Computed values

wurtzite AlN in P63mc, B on Al's site next to Ca on Al's site, charge 0, spin 1/2, about Cs symmetry, nucleus: Ca with 4 N at 2.19 to 2.26 Å, part of the defect, 3.0 Å from the atom with the most spin | HSE06 hybrid DFT (remark: the isotropic part lacks core polarization) | smallest-magnitude principal value of the ⁴³Ca hyperfine tensor: 0.04 MHz | Ca-43 hyperfine principal value with the intermediate modulus: 0.74 MHz | principal ⁴³Ca hyperfine coupling largest in magnitude: 0.80 MHz